Simulation summary

| compound | system | functional | remark | E_TS − E(gas-phase reactant) [eV] |
|---|---|---|---|---|
| the reaction HCOOH* → HCO* + OH* on Ru(0001) precovered with 1.3 hfac per nm² | 1.59 nm² cell, hfac: hexafluoroacetylacetonate | RPBE//rev-vdW-DF2 | any barrier to entering the layer is left out | 0.42 |
| reaction Ir(hfac)(CO)2* → Ir(CO)2* + hfac* on Ir(111) precovered with 4.3 C2H5 per nm² | 1.61 nm² cell, hfac: hexafluoroacetylacetonate | optB88-vdW//rev-vdW-DF2 | the same calculation in rev-vdW-DF2 missed its lab check on clean surfaces' barriers; the barrier may be too high, as the path starts above the reactants' lowest state; any barrier to entering the layer is left out | 0.26 |
| reaction Al(CH3)3* → Al(CH3)2* + CH3* on Rh(111) precovered with 1.3 hfac per nm² | 1.57 nm² cell, hfac: hexafluoroacetylacetonate | RPBE//rev-vdW-DF2 | - | -0.69 |
| CH3OH(ads) → CH2OH(ads) + H(ads) on Mo(321) at a CO precoverage of 9.0 nm⁻² | supercell area of 1.11 nm² | optB88-vdW//rev-vdW-DF2 | the same calculation in rev-vdW-DF2 missed its lab check on clean surfaces' barriers; the layer has a lower arrangement that the search missed; the search may have missed a lower arrangement of the layer; any barrier to entering the layer is left out | 0.25 |
| SiBr2I2(ads) → SiBr2I(ads) + I(ads) on C54-TiSi2(131) (Si/Ti termination, a < b < c) | - | optB88-vdW//rev-vdW-DF2 | the same calculation in rev-vdW-DF2 missed its lab check; it probably has a faster way to split; a reactant or product has no intact minimum; further bonds break past the saddle | -2.80 |
| reaction Co(iPr-amd)2* → Co(CH3CH(CH2)NC(CH3)NCH(CH3)CH3)(iPr-amd)* + H* on Co/Si-terminated CoSi(100) precovered with 10.2 H per nm² | 1.56 nm² cell, iPr-amd: N,N'-diisopropylacetamidinate | optB88-vdW//rev-vdW-DF2 | the same calculation in rev-vdW-DF2 missed its lab check on clean surfaces' barriers | -1.46 |
| surface reaction SiH3CH3* → SiH2CH3* + H* on the (111) face of NiSi with mixed Ni–Si termination and 1.9 preadsorbed OCH(CH3)CH2N(CH3)2 per nm² | 1.54 nm² cell, dmap: 1-dimethylamino-2-propoxide | r²SCAN+rVV10//rev-vdW-DF2 | the same calculation in rev-vdW-DF2 missed its lab check on clean surfaces' barriers; the layer has a lower arrangement that the search missed; the saddle has no imaginary mode on a rigid slab; the barrier may be too low, as DFT didn't follow the whole path; any barrier to entering the layer is left out; the top lies below the separated reactants or products | -0.41 |